Within r²SCAN+rVV10, the etch step (*O)2Si(OH)2 + H2O(g) + H2O(g) → (*O)Si(OH)3 + *OH + H2O(g) (H2O breaking the Si-O back bond, with a second H2O as the proton's relay; once the site has reacted with 1 H2O) on amorphous SiO2 with a surface concentration of 1.4 free –OH sites/nm² (scission of the 1.63 Å bond at the Si with starting Si-O bonds of 1.61, 1.62, 1.63 and 1.63 Å, in-plane cell area 1.45 nm²) (remark: one patch of a glass that a learned potential made; one site of one small amorphous model; the surface is metastable, as it has a lower form) is found to have a HOMO level of the slab before the etch step (E_vac = 0) of -7.64 eV, a lowest unoccupied level of the slab relative to the vacuum level before reaction of -1.88 eV, a highest occupied orbital energy ε_HOMO of the slab relative to E_vac (post-step, any volatile product removed) of -8.17 eV and an E_LUMO of the reacted slab (E_vac = 0, any gas product removed) of -2.38 eV.